DFT results

orthorhombic SrBaGeO₄ [P2₁2₁2₁], mobile holes (h⁺)
functional: r²SCAN with spin–orbit coupling
remark: The holes are so heavy that they may hop rather than move in bands, which the calculation assumes
maximum PF/τ at 300 K: 11 ×10¹⁰ W/(m K² s)
maximum PF/τ at 600 K: 17 ×10¹⁰ W/(m K² s)
maximum PF/τ at 900 K: 19 ×10¹⁰ W/(m K² s)

monoclinic Sr₂TiO₄ (strontium orthotitanate) [P2₁/c], electron carriers
functional: HSE06 with spin–orbit coupling
maximum PF/τ at 300 K: 4.1 ×10¹⁰ W/(m K² s)
maximum PF/τ at 600 K: 8.5 ×10¹⁰ W/(m K² s)
maximum PF/τ at 900 K: 13 ×10¹⁰ W/(m K² s)

HfZrO4 [P21/c], electrons
functional: r²SCAN with spin–orbit coupling
maximum PF/τ at 300 K: 29 ×10¹⁰ W/(m K² s)
maximum PF/τ at 600 K: 77 ×10¹⁰ W/(m K² s)
maximum PF/τ at 900 K: 110 ×10¹⁰ W/(m K² s)

triclinic NaZn₂HP₂O₈ [P-1], mobile holes (h⁺)
functional: HSE06 with spin–orbit coupling
remark: The holes are so heavy that they may hop rather than move in bands, which the calculation assumes
maximum PF/τ at 300 K: 5.3 ×10¹⁰ W/(m K² s)
maximum PF/τ at 600 K: 6.2 ×10¹⁰ W/(m K² s)
maximum PF/τ at 900 K: 6.8 ×10¹⁰ W/(m K² s)

tetragonal BeZnTe₂ [P-4m2], electron carriers
functional: HSE06 with spin–orbit coupling
maximum PF/τ at 300 K: 14 ×10¹⁰ W/(m K² s)
maximum PF/τ at 600 K: 48 ×10¹⁰ W/(m K² s)
maximum PF/τ at 900 K: 94 ×10¹⁰ W/(m K² s)

Sr2Nb2O7 [Cmcm], electrons
functional: r²SCAN with spin–orbit coupling
maximum power factor divided by relaxation time at 600 K with a Seebeck coefficient magnitude of at least 100 μV/K: 9.1 ×10¹⁰ W/(m K² s)

rhombohedral Lu₄Ba₃O₉ [R3], electron carriers
functional: r²SCAN with spin–orbit coupling
maximum power factor divided by relaxation time at 300 K with a Seebeck coefficient magnitude of at least 100 μV/K: 4.1 ×10¹⁰ W/(m K² s)

monoclinic PdLa₂S₃ [C2/c], electron carriers
functional: r²SCAN with spin–orbit coupling
maximum power factor divided by relaxation time at 300 K with a Seebeck coefficient magnitude of at least 100 μV/K: 2.8 ×10¹⁰ W/(m K² s)
maximum power factor divided by relaxation time at 600 K with a Seebeck coefficient magnitude of at least 100 μV/K: 7.5 ×10¹⁰ W/(m K² s)
maximum power factor divided by relaxation time at 900 K with a Seebeck coefficient magnitude of at least 100 μV/K: 14 ×10¹⁰ W/(m K² s)